First-principles data

1. hexagonal La2O3(0001) surface with a hydroxyl density of 10.0 OH/nm², reaction Hf(NMe2)4 → Hf(NMe2)3* + NMe2* (Hf(NMe2)4 = tetrakis(dimethylamido)hafnium), 1.20 nm² surface unit cell: r2SCAN+rVV10 (remark: the slab has a lower form; the surface has many forms, and lower ones may exist) Hf–O separation at the saddle point for the bond that forms 2.09 angstrom, N–La separation at the saddle point for the bond that forms 2.85 angstrom, dTS(Hf–N) of the bond cleaved in the reaction 3.31 angstrom, lower limit of the transition-state imaginary frequency 54 cm-1
2. OH-terminated monoclinic HfO2(-111) (2.3 terminal and 2.3 bridging OH nm⁻²), reaction HfCp(NMe2)3 → Hf(C5H5)(NMe2)2* + NMe2* (HfCp(NMe2)3 = (cyclopentadienyl)tris(dimethylamido)hafnium), 1.31 nm² surface unit cell: r2SCAN+rVV10 Hf–O separation at the saddle point for the bond that forms 2.22 angstrom, N–Hf separation at the saddle point for the bond that forms 2.22 angstrom, dTS(Hf–N) of the bond cleaved in the reaction 3.20 angstrom, lower limit of the transition-state imaginary frequency 41 cm-1